{"formula": "fluorine-terminated (0001) surface of α-quartz SiO2 (9.7 F atoms per nm²)", "case": "etch step (*O)SiF3 + CHF3(g) → *OCHF2 + SiF4(g) (CHF3 breaking the last Si-O back bond; once the site has reacted with 1 HF), 1.44 nm² cell", "xc": "r²SCAN+rVV10", "length of the new oxygen–carbon bond in the reaction product [angstrom]": 1.38}